Simulation summary

Compound & Space group & Theory & Result & measured \\
\hline
BaCu2O4 & Pnma & r²SCAN+U & density 4.97 g/cm^3 & - \\
Ir$_4$Sb$_9$As$_3$ & R3, #146 & r²SCAN & density 9.12 g/cm^3; ΔE vs. competing phases 30 meV per atom; cohesive energy 4.15 eV atom⁻¹ & - \\
MnPtBe & I4mm & r²SCAN & density 11.22 g/cm^3; ΔE vs. competing phases 152 meV per atom; cohesive energy 4.72 eV atom⁻¹; DOS at the Fermi level 0.37 per eV per atom & - \\
PtZn$_4$ & Cmcm, #63 & r²SCAN & density 10.85 g/cm^3; ΔE vs. competing phases 33 meV per atom; cohesive energy 2.64 eV atom⁻¹; DOS at the Fermi level 0.22 per eV per atom & - \\
monoclinic Lu$_4$Al$_2$O$_9$ & - & r²SCAN & density 7.70 g/cm^3; ΔE vs. competing phases 41 meV per atom; cohesive energy 7.00 eV atom⁻¹ & - \\
GeSi4Se6 & F-43m & r²SCAN & density 3.62 g/cm^3 & - \\
Mg2CoH4 & Fd-3m & r²SCAN & density 2.92 g/cm^3; ΔE vs. competing phases 401 meV per atom; cohesive energy 2.37 eV atom⁻¹; DOS at the Fermi level 0.19 per eV per atom & - \\
chalcopyrite AgAlSe$_2$ & - & r²SCAN+rVV10 & density 5.01 g/cm^3; ΔE vs. competing phases -39 meV per atom; cohesive energy 3.79 eV atom⁻¹ & density = 5.07 g/cm³ (chalcopyrite, X-ray) \\
Cu4Au5Al & P4/m & r²SCAN & density 14.24 g/cm^3; ΔE vs. competing phases 5 meV per atom; cohesive energy 3.76 eV atom⁻¹; DOS at the Fermi level 0.29 per eV per atom & - \\
PdAgAu & Cmmm & r²SCAN & density 13.80 g/cm^3; ΔE vs. competing phases -3 meV per atom; cohesive energy 3.57 eV atom⁻¹; DOS at the Fermi level 0.31 per eV per atom & - \\
Li3Ti3V2Co5Ge5 & Imm2 & r²SCAN+rVV10 & density 6.80 g/cm^3; ΔE vs. competing phases 21 meV per atom; cohesive energy 4.63 eV atom⁻¹ & - \\
ZnSiN2 & I-42d & r²SCAN & density 4.93 g/cm^3; ΔE vs. competing phases 7 meV per atom; cohesive energy 4.89 eV atom⁻¹ & - \\